Simulation summary

| crystal | symmetry | case | functional | remark | result |
|---|---|---|---|---|---|
| cubic SrTiO$_{3}$ | - | barium incorporated on the titanium sublattice | r²SCAN | - | Bader charge on Ba for defect charge state q = 0 1.48 e; Bader charge on Ba for defect charge state q = -2 1.46 e |
| rutile GeO$_{2}$ | P4$_{2}$/mnm | barium incorporated on the germanium sublattice | r²SCAN | this charge state isn't settled | Bader charge on Ba for defect charge state q = +1 1.88 e |
| zincblende CdS | F$\bar{4}$3m | barium incorporated on the cadmium sublattice | r²SCAN | - | Bader charge on Ba for defect charge state q = 0 1.45 e |